Calculated properties

DFT (r2SCAN) predicts that TiCoAl (space group #189) has a saturation magnetisation μ_0M_s of 0.043 T and an electron spin polarisation at εF of -1 %.
DFT (r2SCAN) predicts that Ba2Zn5Sn3 (space group #72) has a calculated bandgap energy of 0.00 eV.
DFT (r2SCAN) gives La2CrIr3As4 (space group #115) a product of resistivity and electron mean free path along the least favourable axis of 119 ×10⁻¹⁶ Ω m².
DFT (r2SCAN) gives Mn4Zn5Ga2 (space group #10) a Mn 3d projected DOS at the Fermi level (states/eV per Mn atom) of 0.75, a Zn 3d projected DOS at the Fermi level (states/eV per Zn atom) of 0.011, a Ga 4s projected DOS at the Fermi level (states/eV per Ga atom) of 0.050 and a Ga 4p projected DOS at the Fermi level (states/eV per Ga atom) of 0.26.